Q: What does r²SCAN+rVV10 shifted to the HSE06 gap give for RhLiCs2I6 [P-3m1]?
A: The static index of refraction (electronic only) is 2.19, the optical dielectric constant is 4.78, the refractive index n (λ = 589 nm) is 2.46, the birefringence Δn at long wavelengths is 0.064, the birefringence Δn at 589 nm is 0.184 and the photon energy at which the direct absorption coefficient reaches 1 μm⁻¹ is 2.33 eV.